In-Ga-O in the amorphous phase (In:Ga at. ratio 1:2), Ga atom (bonded to 5 O; to 4 O without the defect; 3.21 Å from the defect) at an O vacancy (charge 0; the missing O was bonded to 1 In and 2 Ga; nearest metals Ga at 1.6 Å, Ga at 1.8 Å, In at 2.2 Å, Ga at 3.2 Å and Ga at 3.5 Å) by LAK on r2SCAN geometries (remark: such values missed their lab check; a learned potential made the glass) -> ⁷¹Ga quadrupole coupling constant (C_Q) 16.7 MHz
reaction RhH(CO)$_{2}$(g) + e⁻ → RhH(CO)⁻(g) + CO⁺(g) + e⁻ by r2SCAN-D4//ωB97X-D3(BJ) (remark: not checked against measurements) -> thermochemical threshold at 0 K 14.46 eV
a rearranged form of amorphous Al2O3 with OH, after replacing 3.6 OH per nm² by F, 1.11 nm² cell by HSE06//r2SCAN+rVV10 (remark: a rebuilt layer, which a real surface needn't reach; one patch of a glass that a learned potential made) -> highest occupied state of the slab's upper half relative to the vacuum level -7.92 eV, lowest unoccupied state in the upper half of the slab, referenced to the vacuum level -1.86 eV
a single W adatom on bare MgO(100) by r2SCAN+rVV10 (remark: this method missed its lab check on metal adatoms) -> energy change on adsorbing an isolated atom on the surface (negative if bound) -1.375 eV